| crystal | system | functional | remark | result |
|---|---|---|---|---|
| interstitial O near the interface of amorphous Al2O3 on amorphous InGaZnO4 | 3.9 Å into the amorphous InGaZnO4 from interface 1, bonded to 1 Ga + 2 O at charge +2, bonded to 1 Ga + 2 In at charge -2 | TASK | one site in one model; the glass itself may hold the carrier; the same calculation in HSE06 missed its lab check | Fermi level above the amorphous InGaZnO4 VBM at which charge states 0 and -2 have equal formation energy 0.60 eV |
| MoO(NH2)Cl2(ad) → MoO(NH)Cl2(ad) + H(ad) on β-Mo2N(001) (Mo/N-terminated) | - | RPBE//rev-vdW-DF2 | this method puts whole depositions too far uphill | reaction energy with each species adsorbed separately 0.22 eV |
| the reaction SiCl4* → SiCl3* + Cl* on Co/Si-terminated CoSi(100) | - | rev-vdW-DF2 | not checked against measurements | reaction energy with each species adsorbed separately -1.24 eV |
| amorphous oxide of Ga and Zn in the atomic ratio 1:1 | Ga atom (bonded to 5 O at 1.89 to 2.01 Å), sample 2, generated by quenching, no defect introduced | HSE06 on r2SCAN geometries | such values missed their lab check; a learned potential made the glass | ⁷¹Ga quadrupolar coupling constant C_Q 23.4 MHz |
| EtCp-covered Ru(10-15) surface (2.4 ligands/nm²) with one H adatom added | supercell area of 1.69 nm² | r2SCAN+rVV10//rev-vdW-DF2 | the same calculation in rev-vdW-DF2 missed its lab check on clean surfaces | formation energy relative to H2(g) -0.62 eV |
| antiparallel bilayer of boron phosphide on MoS2 midway between AbA Ba and AbA Cb stacking | stacking listed bottom to top, anions in uppercase, layers strained to a common in-plane lattice constant | optB86b-vdW | not checked against measurements; sensitive to the choice of valence shells | energy relative to AbA Ba stacking -5.44 meV per unit cell; interlayer distance between facing atomic planes 3.411 Å |
| tin incorporated substitutionally at one lattice site 2.0 Å into ferromagnetic nickel from its (111) surface | - | rev-vdW-DF2 | this method missed its lab check on pure metals | substitution energy (Sn taken from solid α-Sn, Ni returned to ferromagnetic solid Ni) -0.06 eV; segregation energy relative to the equivalent site 4.0 Å below the surface (negative if this site is favored) -0.04 eV |
| interstitial H in amorphous In-Ga-Zn-O with an In:Ga:Zn atomic ratio of 2:1:1 | q = -1, d(H–In) = 1.76 Å, d_min(H···O) = 2.44 Å | r2SCAN | a learned potential made the glass; this method's wavenumbers just missed their lab check | maximum harmonic vibrational wavenumber of H 1677 cm^-1; net atomic charge of H from Bader analysis -0.42 e |